{"formula": "β-Si3N4(0001) with 6.0 NH2 and 6.0 NH per nm²", "case": "band of the scissor of NH2 bonded to Si (2 modes per cell) at the reacting site after the step N-H* + HfCp(NMe2)3 → N-Hf(C5H5)(NMe2)2* + HNMe2, 1.5 nm² cell", "xc": "rev-vdW-DF2", "remark": "such values missed their lab check in r2SCAN+rVV10; the product may have lower forms", "intensity-weighted band centre (harmonic) [1/cm]": 1492}
{"formula": "Ge-H bond cleavage in GeH(SiH3)F-H (SiGe cluster model) by aqueous HF", "case": "3 further explicit waters, etchant at 1 mol/L, associative path", "xc": "ωB97M-V/C-PCM//B3LYP-D4", "remark": "this method missed its lab check; the change with temperature is unreliable; ωB97M-V's barriers for Ge and SiGe are far above those from measured etch rates", "log10(k_Eyring/s⁻¹) per bond at 80 °C with 1 mol/L etchant": -7.9}